DFT results

gas-phase reaction Ir(MeCp)(C2H4)2 → Ir(C2H4)2 + MeCp; a collision-limit estimate on r2SCAN-D4//PBE0-D3(BJ) (remark: not checked against measurements); log10 of an upper bound on the high-pressure rate constant in s⁻¹ at 200 °C: -15.7; log10 of an upper bound on the high-pressure rate constant in s⁻¹ at 300 °C: -9.3; log10 of an upper bound on the high-pressure rate constant in s⁻¹ at 400 °C: -4.9
clean tungsten (110) surface, reaction MoOF4 → MoF4* + O* at a full inhibitor layer of bis(dimethylamino)dimethylsilane (bound by SiMe2(NMe2)2 → SiC4H12N* + C2H6N*; 1.3 per nm²), A = 1.48 nm² per cell; rev-vdW-DF2//r2SCAN+rVV10 (remark: not checked against measurements); energy change of reaction from isolated reactants to adsorbed products: -2.49 eV
H_i in the W(110)/a-Al2O3/W(110) stack with 6.2 excess O per nm², within the electrode, d = 3.8 Å from interface 1, 8.8×10¹³ cm^-2; r2SCAN (remark: one site in one model); shortest bond length of the H atom, to W: 1.85 Å; QTAIM atomic charge of H: -0.58 e
cyclo[CH(O)CHCHCHCHCH]_ads → cyclo[CCHCH(O)CHCHCH]_ads + H_ads at the ruthenium (10-15) surface; optB88-vdW//rev-vdW-DF2 (remark: the same calculation in rev-vdW-DF2 missed its lab check); transition-state energy relative to the adsorbed reactant: 0.84 eV